Calculated properties

Q: What does DFT-PBEsol give for rutile TiO2–SnO2 with (110) superlattice ordering (alternating 2 and 1 cation layers, zero stress, space group P2/m, ideal rutile axes with a ≤ b) (remark: the same calculation in PBEsol on the r2SCAN+rVV10 structure missed its lab check; the rutile cell can't hold a distortion that may lower it)?
A: The electronic contribution to the permittivity along a is 5.60, the ε_∞ along b is 5.52 and the optical dielectric constant along the c axis is 6.91.

Task: estimate the r2SCAN+rVV10 result for the etch step *Al + *OH + HF(g) + H2O(g) → *Al-F + H2O(g) + H2O(g) (HF turning OH into H2O, with H2O as the proton's relay) on AlN(0001) face with θ_OH = 3/4 and θ_H2O = 1/4 on the topmost Al sites (1.00 nm² surface cell) (remark: one edge is a state of the slab's back; other bonds change too; the polar slab has an unscreened field; the surface is metastable, as it has a lower form).
Answer: top of the slab's occupied states relative to vacuum at the end of the step, with any evolved gas removed -7.01 eV and vacuum-referenced energy of the slab's lowest unoccupied state after reaction and desorption of any volatile product -3.61 eV

Q: What does LAK give for H_O in the Mo(110)–m-HfO2(010)–Mo(110) capacitor stack (interface 1, 1.8 Å from the electrode's outermost plane, site bonded to 2 Hf and 2 Mo, 9.4×10¹³ /cm²) (remark: one site in one model; the defect moves or rebonds away from this site)?
A: The number of electrons transferred from the defect to the electrode (Bader) is 0.51 and the Bader charge of the H atom is -0.66 e.

Q: What does rev-vdW-DF2 give for the reaction CH3CH(CH3)O* → CH3CHCH3* + O* on Al-terminated γ-TiAl(110)?
A: The r(C···O) of the scissile bond in the transition structure is 2.13 Å, the absolute value of the transition-state imaginary frequency, frozen slab is 256 cm^-1, the net adsorbate charge at the transition state from Bader analysis is -1.31 e and the ZPE difference between transition state and initial state is -0.13 eV.